Calculations on Bi substituting for Ge in Ti2PtNiGe2 [P-4m2] (1 in 8) with DFT-r2SCAN yield an energy of substitution of 1.8 eV.

Calculations on Ge(S) in zinc-blende CdS (1 in 16) with DFT-PBEsol yield an energy of substitution of 3.9 eV.